Calculated properties

ordered CdSe0.2Te0.8 (#82) (under uniaxial strain of +3% in the [110] direction) was studied in DFT-PBEsol, where its electron effective mass m* equals 0.05 m_0.
A 2D slab of ordered PbS0.5Se0.5 was studied in DFT-PBEsol (remark: doubtful), where its electron effective mass m* equals 0.13 m_0.